Computed values

amorphous In-Ga-Zn oxide (In:Ga:Zn = 2:2:1), O atom (neighbours Ga at 1.86 Å (which has 4 O), Ga at 1.87 Å (4 O), In at 2.17 Å (6 O)), defect-free, quenched sample 8, 1 eV broadening, energy scale calibrated to ZnO's measured peak by r²SCAN with a full core hole (remark: not checked against measurements; a learned potential made the glass) => peak cross-section of the O K-edge absorption (1st of 2 peaks) 1.14 Mb, peak cross-section of the O K-edge absorption (2nd of 2 peaks) 0.96 Mb
amorphous ternary oxide containing indium and zinc in a mole ratio of 1 to 2, O atom (neighbours Zn at 1.95 Å (which has 4 O), Zn at 2.03 Å (4 O), In at 2.06 Å (6 O), Zn at 2.26 Å (5 O)), defect-free quenched configuration #7, spectral broadening 1 eV, measured ZnO peak used as the energy calibration standard by r²SCAN with half a core hole (remark: not checked against measurements; a learned potential made the glass) => peak cross-section of the O K-edge absorption (1st of 4 peaks) 1.05 Mb, peak cross-section of the O K-edge absorption (2nd of 4 peaks) 0.93 Mb, peak cross-section of the O K-edge absorption (3rd of 4 peaks) 0.72 Mb, peak cross-section of the O K-edge absorption (4th of 4 peaks) 0.49 Mb
amorphous In-Ga-Zn-O (In:Ga:Zn = 1:3:6), O atom (neighbours Zn at 1.92 Å (which has 4 O), Zn at 1.94 Å (5 O), Zn at 1.97 Å (5 O), Zn at 2.01 Å (5 O)), defect-free quenched configuration #5, spectral broadening 1 eV, measured ZnO peak used as the energy calibration standard by LAK with a full core hole on r²SCAN geometries (remark: not checked against measurements; a learned potential made the glass) => peak cross-section of the O K-edge absorption (1st of 3 peaks) 0.99 Mb, peak cross-section of the O K-edge absorption (2nd of 3 peaks) 0.54 Mb, peak cross-section of the O K-edge absorption (3rd of 3 peaks) 0.59 Mb
amorphous In-Ga-Zn-O (In:Ga:Zn = 2:1:3), O atom (neighbours Ga at 1.82 Å (which has 4 O), Zn at 1.99 Å (4 O), Zn at 2.04 Å (5 O), Zn at 2.23 Å (5 O)), defect-free quenched configuration #5, spectral broadening 1 eV, measured ZnO peak used as the energy calibration standard by r²SCAN with a full core hole (remark: not checked against measurements; a learned potential made the glass) => peak cross-section of the O K-edge absorption (1st of 3 peaks) 1.42 Mb, peak cross-section of the O K-edge absorption (2nd of 3 peaks) 0.88 Mb, peak cross-section of the O K-edge absorption (3rd of 3 peaks) 0.42 Mb
a-InGaZnO4 (low density, 5.24 g/cc), O atom (of a hydroxyl; neighbours In at 2.02 Å (which has 4 O), In at 2.12 Å (5 O); H at 0.996 Å; 1.0 Å from the defect) at interstitial H (charge +1; as a hydroxyl; nearest metals Zn at 2.4 Å, In at 2.5 Å, In at 2.7 Å, In at 2.7 Å and Zn at 3.6 Å), 1 eV broadening, energies calibrated against the measured ZnO peak by LAK with a full core hole on r²SCAN geometries (remark: not checked against measurements; a learned potential made the glass) => peak cross-section of the O K-edge absorption (1st of 2 peaks) 0.59 Mb, peak cross-section of the O K-edge absorption (2nd of 2 peaks) 1.37 Mb
amorphous In-Ga-Zn-O (In:Ga:Zn = 3:1:1), O atom (of a hydroxyl; neighbours Zn at 1.94 Å (which has 4 O), In at 2.29 Å (5 O), In at 2.33 Å (6 O); H at 0.969 Å; 0.97 Å from the defect) at interstitial H (charge +1; as a hydroxyl; nearest metals Zn at 2.3 Å, Zn at 2.5 Å, In at 2.6 Å, In at 2.8 Å and In at 2.8 Å), 1 eV broadening, energies calibrated against the measured ZnO peak by r²SCAN with a full core hole (remark: not checked against measurements; a learned potential made the glass; includes a lasting rearrangement of the glass) => peak cross-section of the O K-edge absorption (1st of 3 peaks) 1.39 Mb, peak cross-section of the O K-edge absorption (2nd of 3 peaks) 0.81 Mb, peak cross-section of the O K-edge absorption (3rd of 3 peaks) 0.59 Mb
amorphous Ga-Zn oxide (Ga:Zn = 5:1), O atom (neighbours Ga at 1.77 Å (which has 4 O), Ga at 1.78 Å (4 O); 2.84 Å from the defect) at an O vacancy (charge +2; the missing O was bonded to 3 Ga; nearest metals Ga at 2.2 Å, Ga at 2.4 Å, Ga at 2.5 Å, Ga at 2.5 Å and Ga at 2.8 Å), 1 eV broadening, energy scale calibrated to ZnO's measured peak by r²SCAN with half a core hole (remark: not checked against measurements; a learned potential made the glass; includes a lasting rearrangement of the glass) => peak cross-section of the O K-edge absorption (1st of 4 peaks) 1.10 Mb, peak cross-section of the O K-edge absorption (2nd of 4 peaks) 0.65 Mb, peak cross-section of the O K-edge absorption (3rd of 4 peaks) 0.55 Mb, peak cross-section of the O K-edge absorption (4th of 4 peaks) 0.49 Mb
amorphous In-Ga-Zn oxide (In:Ga:Zn = 10:1:1), O atom (neighbours In at 2.02 Å (which has 5 O), In at 2.08 Å (5 O), In at 2.12 Å (6 O)), defect-free, quenched sample 7, 1 eV broadening, energy scale calibrated to ZnO's measured peak by r²SCAN with half a core hole (remark: not checked against measurements; a learned potential made the glass) => peak cross-section of the O K-edge absorption (1st of 3 peaks) 0.90 Mb, peak cross-section of the O K-edge absorption (2nd of 3 peaks) 1.02 Mb, peak cross-section of the O K-edge absorption (3rd of 3 peaks) 0.91 Mb
amorphous In-Ga-Zn-O (In:Ga:Zn = 1:3:2), O atom (neighbours In at 2.05 Å (which has 5 O), In at 2.08 Å (5 O), Zn at 2.22 Å (5 O)), defect-free quenched configuration #7, spectral broadening 1 eV, measured ZnO peak used as the energy calibration standard by r²SCAN with a full core hole (remark: not checked against measurements; a learned potential made the glass) => peak cross-section of the O K-edge absorption (1st of 3 peaks) 0.79 Mb, peak cross-section of the O K-edge absorption (2nd of 3 peaks) 0.79 Mb, peak cross-section of the O K-edge absorption (3rd of 3 peaks) 0.45 Mb
amorphous ternary oxide containing indium and zinc in a mole ratio of 2 to 1, O atom (neighbours Zn at 1.96 Å (which has 5 O), In at 2.07 Å (5 O), In at 2.25 Å (6 O), In at 2.30 Å (6 O)), defect-free quenched configuration #5, spectral broadening 1 eV, measured ZnO peak used as the energy calibration standard by r²SCAN with half a core hole (remark: not checked against measurements; a learned potential made the glass) => peak cross-section of the O K-edge absorption (1st of 4 peaks) 0.99 Mb, peak cross-section of the O K-edge absorption (2nd of 4 peaks) 0.94 Mb, peak cross-section of the O K-edge absorption (3rd of 4 peaks) 0.50 Mb, peak cross-section of the O K-edge absorption (4th of 4 peaks) 0.43 Mb
amorphous In-Ga oxide (In:Ga = 1:5), O atom (neighbours Ga at 1.86 Å (which has 5 O), Ga at 1.89 Å (3 O), In at 2.11 Å (5 O); 2.44 Å from the defect) at an O vacancy (charge 0; the missing O was bonded to 3 Ga; nearest metals Ga at 1.4 Å, Ga at 1.6 Å, Ga at 2.8 Å, Ga at 3.2 Å and Ga at 3.4 Å), 1 eV broadening, energy scale calibrated to ZnO's measured peak by r²SCAN with half a core hole (remark: not checked against measurements; a learned potential made the glass) => peak cross-section of the O K-edge absorption (1st of 4 peaks) 1.05 Mb, peak cross-section of the O K-edge absorption (2nd of 4 peaks) 0.95 Mb, peak cross-section of the O K-edge absorption (3rd of 4 peaks) 0.86 Mb, peak cross-section of the O K-edge absorption (4th of 4 peaks) 0.50 Mb
amorphous In-Ga oxide (In:Ga = 1:1), O atom (neighbours Ga at 1.84 Å (which has 4 O), In at 2.09 Å (5 O), Ga at 2.19 Å (5 O)), defect-free, quenched sample 8, 1 eV broadening, energy scale calibrated to ZnO's measured peak by LAK with a full core hole on r²SCAN geometries (remark: not checked against measurements; a learned potential made the glass) => peak cross-section of the O K-edge absorption (1st of 5 peaks) 1.02 Mb, peak cross-section of the O K-edge absorption (2nd of 5 peaks) 0.63 Mb, peak cross-section of the O K-edge absorption (3rd of 5 peaks) 0.62 Mb, peak cross-section of the O K-edge absorption (4th of 5 peaks) 0.69 Mb, peak cross-section of the O K-edge absorption (5th of 5 peaks) 0.51 Mb
amorphous In-Ga-Zn oxide (In:Ga:Zn = 1:1:2), O atom (neighbours Ga at 1.82 Å (which has 4 O), Zn at 1.93 Å (5 O), In at 2.21 Å (6 O)), defect-free, quenched sample 6, 1 eV broadening, energy scale calibrated to ZnO's measured peak by r²SCAN with a full core hole (remark: not checked against measurements; a learned potential made the glass) => peak cross-section of the O K-edge absorption (1st of 2 peaks) 1.01 Mb, peak cross-section of the O K-edge absorption (2nd of 2 peaks) 0.88 Mb
Ga2O3 (amorphous), O atom (neighbours Ga at 1.81 Å (which has 4 O), Ga at 1.86 Å (5 O), Ga at 2.08 Å (4 O); 2.18 Å from the defect) at an O vacancy (charge 0; the missing O was bonded to 3 Ga; nearest metals Ga at 1.4 Å, Ga at 1.7 Å, Ga at 2.3 Å, Ga at 3.0 Å and Ga at 3.6 Å), 1 eV broadening, energies calibrated against the measured ZnO peak by r²SCAN with half a core hole (remark: not checked against measurements; a learned potential made the glass) => peak cross-section of the O K-edge absorption (1st of 3 peaks) 0.93 Mb, peak cross-section of the O K-edge absorption (2nd of 3 peaks) 1.04 Mb, peak cross-section of the O K-edge absorption (3rd of 3 peaks) 0.48 Mb
amorphous In-Ga-Zn-O (In:Ga:Zn = 1:4:1), O atom (neighbours Ga at 1.86 Å (which has 4 O), Ga at 1.96 Å (3 O), In at 2.14 Å (6 O); 2.28 Å from the defect) at an O vacancy (charge 0; the missing O was bonded to 3 Ga; nearest metals Ga at 1.2 Å, Ga at 1.7 Å, Ga at 3.0 Å, Zn at 3.1 Å and Ga at 3.5 Å), 1 eV broadening, energies calibrated against the measured ZnO peak by r²SCAN with half a core hole (remark: not checked against measurements; a learned potential made the glass) => peak cross-section of the O K-edge absorption (1st of 3 peaks) 1.31 Mb, peak cross-section of the O K-edge absorption (2nd of 3 peaks) 1.00 Mb, peak cross-section of the O K-edge absorption (3rd of 3 peaks) 0.52 Mb
amorphous ternary oxide containing indium and gallium in a mole ratio of 3 to 1, O atom (neighbours Ga at 1.90 Å (which has 6 O), In at 2.15 Å (5 O), In at 2.29 Å (6 O)), defect-free quenched configuration #6, spectral broadening 1 eV, measured ZnO peak used as the energy calibration standard by r²SCAN with a full core hole (remark: not checked against measurements; a learned potential made the glass) => peak cross-section of the O K-edge absorption (1st of 4 peaks) 0.73 Mb, peak cross-section of the O K-edge absorption (2nd of 4 peaks) 0.76 Mb, peak cross-section of the O K-edge absorption (3rd of 4 peaks) 0.85 Mb, peak cross-section of the O K-edge absorption (4th of 4 peaks) 0.47 Mb
amorphous ternary oxide containing indium and zinc in a mole ratio of 5 to 1, O atom (neighbours In at 2.01 Å (which has 5 O), In at 2.02 Å (5 O), In at 2.11 Å (6 O)), quenched configuration 7, free of defects, after an energy-lowering rearrangement, broadening width 1 eV, measured ZnO peak used as the energy calibration standard by LAK with a full core hole on r²SCAN geometries (remark: not checked against measurements; a learned potential made the glass) => peak cross-section of the O K-edge absorption (1st of 4 peaks) 0.81 Mb, peak cross-section of the O K-edge absorption (2nd of 4 peaks) 0.89 Mb, peak cross-section of the O K-edge absorption (3rd of 4 peaks) 0.64 Mb, peak cross-section of the O K-edge absorption (4th of 4 peaks) 0.34 Mb
amorphous ternary oxide containing gallium and zinc in a mole ratio of 1 to 2, O atom (neighbours Ga at 1.87 Å (which has 4 O), Zn at 1.93 Å (4 O), Zn at 2.00 Å (5 O), Zn at 2.01 Å (4 O)), defect-free quenched configuration #2, spectral broadening 1 eV, measured ZnO peak used as the energy calibration standard by LAK with a full core hole on r²SCAN geometries (remark: not checked against measurements; a learned potential made the glass) => peak cross-section of the O K-edge absorption (1st of 2 peaks) 1.07 Mb, peak cross-section of the O K-edge absorption (2nd of 2 peaks) 1.06 Mb
amorphous In-Ga-Zn-O (In:Ga:Zn = 2:3:1), mean spectrum of 8 random O atoms, defect-free quenched configuration #8, spectral broadening 1 eV, measured ZnO peak used as the energy calibration standard by r²SCAN with a full core hole (remark: not checked against measurements; a learned potential made the glass) => peak cross-section of the O K-edge absorption (the only peak) 0.99 Mb
amorphous ternary oxide containing gallium and zinc in a mole ratio of 1 to 5, O atom (neighbours Ga at 1.89 Å (which has 4 O), Zn at 1.92 Å (3 O), Zn at 2.15 Å (4 O), Zn at 2.25 Å (5 O)), defect-free quenched configuration #3, spectral broadening 1 eV, measured ZnO peak used as the energy calibration standard by r²SCAN with a full core hole (remark: not checked against measurements; a learned potential made the glass) => peak cross-section of the O K-edge absorption (the only peak) 1.19 Mb
amorphous In-Ga oxide (In:Ga = 2:1), O atom (neighbours Ga at 1.87 Å (which has 4 O), Ga at 1.88 Å (4 O), In at 2.15 Å (5 O); 1.97 Å from the defect) at an O vacancy (charge 0; the missing O was bonded to 3 In and 1 Ga; nearest metals In at 1.7 Å, In at 2.0 Å, Ga at 2.2 Å, In at 2.7 Å and Ga at 3.3 Å), 1 eV broadening, energy scale calibrated to ZnO's measured peak by r²SCAN with half a core hole (remark: not checked against measurements; a learned potential made the glass; includes a lasting rearrangement of the glass) => peak cross-section of the O K-edge absorption (1st of 4 peaks) 1.35 Mb, peak cross-section of the O K-edge absorption (2nd of 4 peaks) 1.33 Mb, peak cross-section of the O K-edge absorption (3rd of 4 peaks) 0.74 Mb, peak cross-section of the O K-edge absorption (4th of 4 peaks) 0.79 Mb
amorphous ternary oxide containing indium and zinc in a mole ratio of 1 to 1, O atom (neighbours Zn at 1.97 Å (which has 4 O), In at 2.07 Å (6 O), Zn at 2.08 Å (4 O), In at 2.31 Å (6 O)), defect-free quenched configuration #5, spectral broadening 1 eV, measured ZnO peak used as the energy calibration standard by r²SCAN with half a core hole (remark: not checked against measurements; a learned potential made the glass) => peak cross-section of the O K-edge absorption (1st of 2 peaks) 0.97 Mb, peak cross-section of the O K-edge absorption (2nd of 2 peaks) 1.07 Mb
amorphous ternary oxide containing gallium and zinc in a mole ratio of 2 to 1, O atom (neighbours Ga at 1.81 Å (which has 4 O), Ga at 1.85 Å (4 O), Zn at 2.00 Å (4 O)), defect-free quenched configuration #7, spectral broadening 1 eV, measured ZnO peak used as the energy calibration standard by r²SCAN with a full core hole (remark: not checked against measurements; a learned potential made the glass) => peak cross-section of the O K-edge absorption (1st of 2 peaks) 1.13 Mb, peak cross-section of the O K-edge absorption (2nd of 2 peaks) 0.36 Mb
amorphous In-Ga-Zn oxide (In:Ga:Zn = 4:2:3), O atom (neighbours Ga at 1.80 Å (which has 4 O), Zn at 2.08 Å (4 O), In at 2.12 Å (5 O)), defect-free, quenched sample 6, 1 eV broadening, energy scale calibrated to ZnO's measured peak by r²SCAN with a full core hole (remark: not checked against measurements; a learned potential made the glass) => peak cross-section of the O K-edge absorption (1st of 3 peaks) 1.17 Mb, peak cross-section of the O K-edge absorption (2nd of 3 peaks) 0.38 Mb, peak cross-section of the O K-edge absorption (3rd of 3 peaks) 0.49 Mb